According to r2SCAN meta-GGA, an ultrathin sheet of Mo₂ReS₃Se₃ (in-plane strain: -1.5%, biaxial) (remark: doubtful) has a work function of 4.08 eV. At the DFT (PBE) level, an ultrathin sheet of TaPtS₃Se (in-plane strain: -2%, biaxial) (remark: doubtful) shows a work function of 4.88 eV. At the DFT (PBE) level, an ultrathin sheet of MoReS₄ shows a work function of 4.47 eV. At the PW91 level, an ultrathin sheet of TaWS₄ (uniaxial strain of +4.5% parallel to the shortest primitive vector, no Poisson relaxation) shows a work function of 5.93 eV. At the DFT (PBEsol) level, an ultrathin sheet of WMoS₄ (+1.5% in-plane uniaxial strain perpendicular to the shortest lattice vector) (remark: doubtful) shows a work function of 5.67 eV. At the RPBE level, a sheet of MnTiO2Br2 (remark: doubtful) shows a work function of 5.50 eV. According to DFT (PBEsol), an ultrathin sheet of NbTe₂ (remark: doubtful) has a work function of 4.69 eV. According to r2SCAN meta-GGA, a sheet of MoReSe4 has a work function of 4.41 eV. At the DFT (PBEsol) level, a sheet of NbSe2 (+1.5% uniaxial strain in its plane, at right angles to a shortest lattice vector, other dimensions held) shows a work function of 5.62 eV. At the DFT-LDA level, an ultrathin sheet of Ta₃SnSe₈ shows a work function of 5.25 eV. At the rev-vdW-DF2 level, an ultrathin sheet of SnBi₂Se₄ (remark: doubtful) shows a work function of 5.15 eV. According to r2SCAN meta-GGA, a sheet of WNbSTe3 (remark: doubtful) has a work function of 4.87 eV. At the DFT (PBEsol) level, a sheet of V2S3Se (remark: doubtful) shows a work function of 5.70 eV. According to r2SCAN meta-GGA, an ultrathin sheet of NbSnS₄ has a work function of 5.73 eV. According to DFT (PBEsol), a sheet of SnSeTe has a work function of 5.13 eV. At the DFT-LDA level, an ultrathin sheet of FeSe (remark: doubtful) shows a work function of 4.34 eV. At the r2SCAN meta-GGA level, an ultrathin sheet of NbMoSe₄ (in-plane strain: +1.6%, biaxial) shows a work function of 5.67 eV. At the r2SCAN meta-GGA level, an ultrathin sheet of TiReS₃Se (remark: doubtful) shows a work function of 5.72 eV. At the DFT (PBEsol) level, an ultrathin sheet of GeGa₂Te₄ (remark: doubtful) shows a work function of 4.99 eV. At the revPBE level, an ultrathin sheet of WMoTe₄ shows a work function of 4.25 eV. According to HSEsol, a sheet of ZrMoSe2Te2 (remark: doubtful: this k-mesh is coarse for a metal) has a work function of 4.78 eV. According to DFT (PBEsol), an ultrathin sheet of VTe₂ (using the MoTe₂ cell parameters) has a work function of 5.02 eV. At the r2SCAN meta-GGA level, an ultrathin sheet of AuF₂ shows a work function of 6.22 eV. At the DFT-LDA level, an ultrathin sheet of NbMoSe₂Te₂ (remark: doubtful) shows a work function of 5.19 eV.